DFT results

Zn3Se2Te [I-4m2] / PET-OMat-S+D3(BJ) (machine-learned potential) / atomic volume 24 Å3/atom